First-principles data

The Mn–B complex (Mnᵢ–B_Si) in diamond cubic silicon (space group Fd3̄m) (charge 0, Cs but nearly C3v symmetry) was studied in HSE06 at r2SCAN's lattice, where its average distance between the defect B and its 4 neighbouring Si atoms in a supercell of 64 lattice sites sampled at a single k-point equals 2.138 Å.